Calculated properties

crystal, space group, system, method, result
Y3NbO7, "C2221, #20", "neutral vacant Y site (VY) (7-fold site), 44-atom host supercell", WC, net spin magnetic moment per cell 3 μB; maximum atom-resolved spin moment 0.707 μB
Hf2Zr2S7Se, "Cm, #8", "two-dimensional (2D) nanosheet, 1 ML", PET-OMAD-S+D3(BJ) (machine-learned potential), energy of cleavage 0.7 J m-2